Calculated properties

Compound  Space group  System  Functional  Remark  Result
Os4La7C9  C2/m, monoclinic  r²SCAN geometry, b < c < a setting  LAK + Boltzmann transport with a constant relaxation time  the same calculation in r2SCAN missed its lab check on Hall coefficients for a constant mean free path  ordinary weak-field Hall coefficient at 295 K (negative if electron-like) (averaged over directions) 10.0 ×10⁻¹⁰ m³/C
Y4C5  Pbam, orthorhombic  r2SCAN-relaxed structure, c < a < b  LAK + Boltzmann transport with a constant mean free path  the same calculation in r2SCAN missed its lab check  ordinary weak-field Hall coefficient at 295 K (negative if electron-like) (field along a) -2.12 ×10⁻¹⁰ m³/C; ordinary weak-field Hall coefficient at 295 K (negative if electron-like) (field along b) -4.08 ×10⁻¹⁰ m³/C; ordinary weak-field Hall coefficient at 295 K (negative if electron-like) (field along c) 10.3 ×10⁻¹⁰ m³/C; ordinary weak-field Hall coefficient at 295 K (negative if electron-like) (averaged over directions) 1.36 ×10⁻¹⁰ m³/C
Pd15P2  R-3, rhombohedral  r²SCAN geometry  LAK + Boltzmann transport with a constant mean free path  the same calculation in r2SCAN missed its lab check; the mean Hall coefficient's sign depends on the scattering that is assumed  ordinary weak-field Hall coefficient at 295 K (negative if electron-like) (field along a) 0.766 ×10⁻¹⁰ m³/C; ordinary weak-field Hall coefficient at 295 K (negative if electron-like) (field along c) -0.696 ×10⁻¹⁰ m³/C; ordinary weak-field Hall coefficient at 295 K (negative if electron-like) (averaged over directions) 0.279 ×10⁻¹⁰ m³/C
theta-tantalum(III) nitride  P-6m2, hexagonal  r²SCAN geometry  LAK + Boltzmann transport with a constant relaxation time  the same calculation in r2SCAN missed its lab check on Hall coefficients for a constant mean free path; its Fermi surface is small, so slight doping could change this greatly  ordinary weak-field Hall coefficient at 295 K (negative if electron-like) (field along a) 585 ×10⁻¹⁰ m³/C; ordinary weak-field Hall coefficient at 295 K (negative if electron-like) (field along c) 479 ×10⁻¹⁰ m³/C; ordinary weak-field Hall coefficient at 295 K (negative if electron-like) (averaged over directions) 550 ×10⁻¹⁰ m³/C
Sc2Ir5SiB2  P4/mbm  r2SCAN structure  r2SCAN + Boltzmann transport with a constant mean free path  this method missed its lab check; so anisotropic that a polycrystal's value can lie far from the mean  ordinary weak-field Hall coefficient at 295 K (negative if electron-like) (field along a) -2.23 ×10⁻¹⁰ m³/C; ordinary weak-field Hall coefficient at 295 K (negative if electron-like) (field along c) -15.2 ×10⁻¹⁰ m³/C; ordinary weak-field Hall coefficient at 295 K (negative if electron-like) (averaged over directions) -6.56 ×10⁻¹⁰ m³/C
AgCa2Si3  Fmmm, orthorhombic  r2SCAN-relaxed structure, a < b < c  r2SCAN + spin-orbit coupling + Boltzmann transport with a constant relaxation time  the same calculation in r2SCAN missed its lab check on Hall coefficients for a constant mean free path; the mean Hall coefficient's sign depends on the scattering that is assumed; so anisotropic that a polycrystal's value can lie far from the mean  ordinary weak-field Hall coefficient at 295 K (negative if electron-like) (field along a) 1.42 ×10⁻¹⁰ m³/C; ordinary weak-field Hall coefficient at 295 K (negative if electron-like) (field along b) -14.2 ×10⁻¹⁰ m³/C; ordinary weak-field Hall coefficient at 295 K (negative if electron-like) (field along c) 17.4 ×10⁻¹⁰ m³/C; ordinary weak-field Hall coefficient at 295 K (negative if electron-like) (averaged over directions) 1.51 ×10⁻¹⁰ m³/C
La4B4Cl5  C2/m, monoclinic  r²SCAN geometry, b < c < a setting  r2SCAN + spin-orbit coupling + Boltzmann transport with a constant relaxation time  the same calculation in r2SCAN missed its lab check on Hall coefficients for a constant mean free path; may not be converged; so anisotropic that a polycrystal's value can lie far from the mean; numerically unsure, as it hardly conducts in one direction  ordinary weak-field Hall coefficient at 295 K (negative if electron-like) (averaged over directions) 65.5 ×10⁻¹⁰ m³/C
hexagonal yttrium disilicide  -  r²SCAN geometry  HSE06 + Boltzmann transport with a constant relaxation time  the same calculation in r2SCAN missed its lab check on Hall coefficients for a constant mean free path; the lattice has imaginary phonons at 295 K in one or more functionals; the mean Hall coefficient's sign depends on the scattering that is assumed  ordinary weak-field Hall coefficient at 295 K (negative if electron-like) (field along a) -0.586 ×10⁻¹⁰ m³/C; ordinary weak-field Hall coefficient at 295 K (negative if electron-like) (field along c) 0.566 ×10⁻¹⁰ m³/C; ordinary weak-field Hall coefficient at 295 K (negative if electron-like) (averaged over directions) -0.202 ×10⁻¹⁰ m³/C
LaPt2B  P6222  r2SCAN structure  r2SCAN + spin-orbit coupling + Boltzmann transport with a constant mean free path  the same calculation in r2SCAN missed its lab check; a component's sign depends on the scattering that is assumed  ordinary weak-field Hall coefficient at 295 K (negative if electron-like) (field along a) 2.72 ×10⁻¹⁰ m³/C; ordinary weak-field Hall coefficient at 295 K (negative if electron-like) (field along c) -22.1 ×10⁻¹⁰ m³/C; ordinary weak-field Hall coefficient at 295 K (negative if electron-like) (averaged over directions) -5.55 ×10⁻¹⁰ m³/C
B19 IrW  Pmma, orthorhombic  geometry optimized at the r²SCAN level, axis convention b < a < c  PBEsol + Boltzmann transport with a constant relaxation time  the same calculation in r2SCAN missed its lab check on Hall coefficients for a constant mean free path  ordinary weak-field Hall coefficient at 295 K (negative if electron-like) (field along a) 2.15 ×10⁻¹⁰ m³/C; ordinary weak-field Hall coefficient at 295 K (negative if electron-like) (field along b) 2.79 ×10⁻¹⁰ m³/C; ordinary weak-field Hall coefficient at 295 K (negative if electron-like) (field along c) 1.25 ×10⁻¹⁰ m³/C; ordinary weak-field Hall coefficient at 295 K (negative if electron-like) (averaged over directions) 2.06 ×10⁻¹⁰ m³/C
AgTe3  Im-3m, cubic  r²SCAN geometry  r2SCAN + spin-orbit coupling + Boltzmann transport with a constant relaxation time  the same calculation in r2SCAN missed its lab check on Hall coefficients for a constant mean free path; without dispersion, so weakly bound layers or chains may lie too far apart; the lattice has imaginary phonons at 295 K in one or more functionals  ordinary weak-field Hall coefficient at 295 K (negative if electron-like) -0.678 ×10⁻¹⁰ m³/C
PtSrSb  P-6m2, hexagonal  r²SCAN geometry  r2SCAN + Boltzmann transport with a constant mean free path  this method missed its lab check; without dispersion, so weakly bound layers or chains may lie too far apart; so anisotropic that a polycrystal's value can lie far from the mean  ordinary weak-field Hall coefficient at 295 K (negative if electron-like) (field along a) 3.51 ×10⁻¹⁰ m³/C; ordinary weak-field Hall coefficient at 295 K (negative if electron-like) (field along c) 4.42 ×10⁻¹⁰ m³/C; ordinary weak-field Hall coefficient at 295 K (negative if electron-like) (averaged over directions) 3.81 ×10⁻¹⁰ m³/C